Within GGA-PBE, orthorhombic TiW2(001) surface (space group Fmmm, #69) (20.0 Å thin film) is found to have a density of states within about 0.2 eV of the Fermi energy of 1.025 states/eV per atom. Within r²SCAN, a thin (100)-oriented layer of CoCuAl (with a thickness of about 7 Å) (remark: doubtful) is found to have a density of states within about 0.2 eV of the Fermi energy of 0.864 states/eV per atom. orthorhombic NiCu2 (space group Immm, #71) was studied in r²SCAN (remark: doubtful), where its density of states within about 0.2 eV of the Fermi energy equals 0.523 states/eV per atom. Within GGA-PBE, orthorhombic Pd2GeSi(100) surface (space group Pmma, #51) (4.9 Å thin film) is found to have a density of states within about 0.2 eV of the Fermi energy of 0.205 states/eV per atom. Within r²SCAN, face-centered cubic Zr is found to have a density of states within about 0.2 eV of the Fermi energy of 1.422 states/eV per atom and a mean carrier speed at the Fermi energy of 4.951 10⁵ m/s. Within GGA-PBE, a thin (001)-oriented layer of Ta (with a thickness of about 10 Å) is found to have a density of states within about 0.2 eV of the Fermi energy of 0.863 states/eV per atom. Within GGA-PBEsol, monoclinic ZrTiGe2Si2 (space group C2, #5) is found to have a density of states within about 0.2 eV of the Fermi energy of 0.352 states/eV per atom. Within r²SCAN, the (11-20) surface of α-MoB2 (space group P6/mmm) (7.5 Å film) is found to have a density of states within about 0.2 eV of the Fermi energy of 0.639 states/eV per atom. Within GGA-PBEsol, B2 NiMn(110) surface (8.1 Å thin film) is found to have a density of states within about 0.2 eV of the Fermi energy of 0.647 states/eV per atom, a spin polarization ratio near the Fermi energy of -19.86 % and a maximum atom-resolved spin moment of 3.664 μ_B. Within vdW-DF-C09, an ultrathin sheet of monoclinic ZrVS2Se2 (space group Pm, #6) (2 monolayers) is found to have a density of states within about 0.2 eV of the Fermi energy of 0.518 states/eV per atom, a spin polarization ratio near the Fermi energy of 78.39 % and a maximum atom-resolved spin moment of 1.186 μ_B. Within revPBE, a thin (10-10)-oriented layer of TaN (approximately 8 Å thick, with Ru on the outermost Ta sites) is found to have a density of states within about 0.2 eV of the Fermi energy of 0.450 states/eV per atom. CaSiTe3 (space group R3m) was studied in rev-vdW-DF2, where its density of states within about 0.2 eV of the Fermi energy equals 0.715 states/eV per atom. trigonal Co2NiSi6(11-20) surface (space group P-3m1, #164) (7.5 Å thin film) was studied in GGA-PBEsol, where its density of states within about 0.2 eV of the Fermi energy equals 0.536 states/eV per atom. Within LDA, monoclinic AuCu3Sn4 (space group C2/m, #12) is found to have a density of states within about 0.2 eV of the Fermi energy of 0.336 states/eV per atom. Within GGA-PBE, hexagonal TiS(11-20) surface (space group P-6m2, #187) (9.8 Å thin film) is found to have a density of states within about 0.2 eV of the Fermi energy of 0.819 states/eV per atom. rhombohedral Si2CGe(11-20) surface (space group R3m, #160) (7.1 Å thin film) was studied in PW91, where its density of states within about 0.2 eV of the Fermi energy equals 0.205 states/eV per atom. rhombohedral NiAl (space group R-3m, #166) was studied in LDA, where its density of states within about 0.2 eV of the Fermi energy equals 0.376 states/eV per atom and its mean carrier speed at the Fermi energy equals 6.557 10⁵ m/s. Within r²SCAN, a thin (001)-oriented layer of TiSi2 (approximately 7 Å thick, with Mo on the outermost Si sites) is found to have a density of states within about 0.2 eV of the Fermi energy of 0.671 states/eV per atom. Within GGA-PBE, monoclinic Au3In2Sb(010) surface (space group C2/m, #12) (5.2 Å thin film) (remark: doubtful) is found to have a density of states within about 0.2 eV of the Fermi energy of 0.342 states/eV per atom. Within r2SCAN+rVV10, the (10-10) surface of Ge3C (space group P63mc) (15.6 Å film) is found to have a density of states within about 0.2 eV of the Fermi energy of 0.178 states/eV per atom. An ultrathin sheet of CdI2-type FeI2 (layer count 1) was studied in LDA, where its density of states within about 0.2 eV of the Fermi energy equals 1.264 states/eV per atom, its spin polarization ratio near the Fermi energy equals -97.67 % and its maximum atom-resolved spin moment equals 3.253 μ_B. Within WC, hexagonal Na2AgSn(10-10) surface (space group P63/mmc, #194) (8.4 Å thin film) is found to have a density of states within about 0.2 eV of the Fermi energy of 0.728 states/eV per atom. orthorhombic NiSi(001) surface (space group Pnma, #62) (5.6 Å thin film) was studied in r²SCAN, where its density of states within about 0.2 eV of the Fermi energy equals 0.607 states/eV per atom. orthorhombic Ni2GaSb(100) surface (space group Pmn21, #31) (7.3 Å thin film) was studied in GGA-PBE, where its density of states within about 0.2 eV of the Fermi energy equals 0.755 states/eV per atom.